DFT results

formula & space group & system & method & remark & result \\
\hline
HfW & No. 11 & on the lattice of TiW & GGA-PBEsol & - & density of states within about 0.2 eV of the Fermi energy 0.906 states/eV per atom; mean Fermi velocity ⟨v_F⟩ 4.574 10⁵ m/s; unscreened plasma energy averaged over polarisation directions 6.858 eV; ⟨ρλ⟩ (orientational average) 6.382 10⁻¹⁶ Ω m² \\
CaZn4S5 & No. 119 & - & GGA-PBEsol & without LO-TO splitting & highest Γ-point phonon frequency 366 cm-1 \\
CuAgZnSiSTe3 & P1 & - & LAK & doubtful & electron effective mass m* 0.15 m_0 \\
TiPtGe & No. 187 & - & OFR2 & - & cell volume per atom 15.2 A^3/atom \\
Na4Au2PBi & No. 38 & - & r²SCAN & - & theoretical band gap E_g 0.54 eV \\
ZrNi2P2 & P-3m1 & - & GGA-PBEsol & - & arithmetic mean of the Voigt and Reuss shear moduli 75.39 GPa; Young's modulus (Voigt–Reuss–Hill average) 197.8 GPa; elastic stiffness coefficient c11 273.3 GPa; elastic stiffness coefficient c12 111.8 GPa; elastic stiffness coefficient c13 131.7 GPa; elastic stiffness coefficient c33 281.6 GPa \\
Nb2VAu2 & No. 139 & - & GGA-PBEsol & - & cell volume per atom 16.4 A^3/atom \\
Mg2TaPt3 & No. 123 & - & GGA-PBEsol & - & bulk elastic modulus 162 GPa \\
BaCaF2 & R-3m & - & GGA-PBEsol & - & arithmetic mean of the Voigt and Reuss shear moduli 17.51 GPa; Young's modulus (Voigt–Reuss–Hill average) 45.97 GPa; elastic stiffness coefficient c11 65.19 GPa; elastic stiffness coefficient c12 29.52 GPa; elastic stiffness coefficient c13 27.35 GPa; elastic stiffness coefficient c33 69.72 GPa \\
Al8PAs3Sb4 & No. 160 & - & MS0 & doubtful: it includes the strain energy of another functional's geometry & formation energy from the elements -0.42 eV per atom \\
W5Mo & P4/mmm & on the lattice of Nb5Mo & GGA-PBEsol & - & density of states within about 0.2 eV of the Fermi energy 0.515 states/eV per atom \\
Ti2ZrS4Se2 & No. 156 & +1% biaxial strain in the (0001) plane & r2SCAN+D3(BJ) & - & lattice strain Δd/d_0 of the (0001) planes -0.493 % \\
La3Pt6CuAu2 & No. 12 & - & r²SCAN & - & formation energy from the elements -0.73 eV per atom \\
Mg2PtAg & No. 123 & - & GGA-PBEsol & - & formation energy from the elements -0.52 eV per atom \\
Ba2SrCu6Ga3 & No. 12 & - & r²SCAN & - & average distance from Ba to its 14 nearest neighbors 3.519 Å; average distance from Sr to its 14 nearest neighbors 3.506 Å \\
Ti6BAs2 & P-62m & - & r²SCAN & - & formation energy from the elements -0.90 eV per atom \\
Mg2CdHg4S7 & No. 160 & +1.5% biaxial strain in the (0001) plane & GGA-PBEsol & - & cell volume per atom 24.8 A^3/atom \\
ZnPdAu6 & No. 139 & - & HSE & doubtful & density of states within about 0.2 eV of the Fermi energy 0.278 states/eV per atom \\
MgZn5Te6 & No. 25 & - & PET-OMAD-S+D3(BJ) (machine-learned potential) & without LO-TO splitting & highest Γ-point phonon frequency 285 cm-1 \\
Zr2ScAl9 & No. 164 & - & r²SCAN & - & longitudinal sound velocity v_l (polycrystalline) 7.262 km s⁻¹; isotropic aggregate V_S 4.335 km s⁻¹; Debye characteristic temperature from elastic data 555.4 K \\
Hg2Zn3Se2Te3 & R3m & - & GGA-PBEsol & - & elastic stiffness coefficient c44 16.27 GPa; polycrystalline Poisson's ratio ν (Hill average) 0.335; longitudinal sound velocity v_l (polycrystalline) 3.335 km s⁻¹; isotropic aggregate V_S 1.663 km s⁻¹; Debye characteristic temperature from elastic data 182.6 K \\
TiMo3 & No. 225 & - & RPA@r2SCAN & - & formation energy from the elements -0.09 eV per atom \\
Li2CdSnTe3Se & No. 8 & - & GGA-PBEsol & - & formation energy from the elements -0.57 eV per atom \\
CsRbPb2STe2 & No. 8 & - & r2SCANh & - & theoretical lowest direct band-gap energy E_dir 1.968 eV \\
NiWF6 & No. 148 & - & BEEF-vdW & - & largest on-site spin moment 1.464 μB \\
RuCu4Al3 & No. 156 & - & HSE & doubtful: it includes the strain energy of another functional's geometry & formation energy from the elements -0.03 eV per atom \\
Li2InAlSe4 & No. 82 & - & GGA-PBEsol & - & static k value 8.3 \\
GdNi4Sn & No. 65 & - & GGA-PBEsol & - & volumetric mass density 9.515 g cm⁻³; average nearest-neighbor distance 2.514 Å; a 4.999 Å; lattice parameter b 8.776 Å; length of lattice vector c 4.063 Å; average nearest-neighbor distance at the 18-coordinate Gd site 3.126 Å \\
Ni2AuIn & P4/mmm & - & HSE & - & elastic stiffness coefficient c33 197.4 GPa; elastic stiffness coefficient c44 94.22 GPa; polycrystalline Poisson's ratio ν (Hill average) 0.315; longitudinal sound velocity v_l (polycrystalline) 4.450 km s⁻¹; isotropic aggregate V_S 2.314 km s⁻¹; Debye characteristic temperature from elastic data 317.0 K \\
ScPbO2Cl & I4mm & - & HSE & - & volumetric mass density 5.842 g cm⁻³; average nearest-neighbor distance 2.345 Å; a 3.771 Å; length of lattice vector c 12.78 Å; average nearest-neighbor distance at the 4-coordinate Sc site 2.068 Å \\
LiGaGe-type lithium zinc antimonide & - & - & WC & - & formation energy from the elements -0.38 eV per atom \\
Rh2Cu3 & No. 139 & - & HSE & - & theoretical band gap E_g 0.00 eV \\